Simulation summary

rev-vdW-DF2 predicts that BiSbSeTe2 (space group C2/m) (under biaxial strain of +1.6% in the (100) plane) has an elastic strain energy of 3.236 meV/atom and an average in-plane normal stress (+ tensile, − compressive) of 1.069 GPa. DFT-r2SCAN gives CdMnO2 (space group R-3m) (at 15 GPa) a net spin moment of 1.25 Bohr magnetons per atom. PET-OMat-S (machine-learned potential) gives HfZr3N4 (space group Cmmm) (+1.6% (010) biaxial strain, out-of-plane dimension fixed) an elastic strain energy of 10.78 meV/atom and an average in-plane normal stress (+ tensile, − compressive) of 8.664 GPa. Stillinger-Weber (force field) gives HgZnS2 (space group R3m) a volume per atom of 22.3 A^3/atom.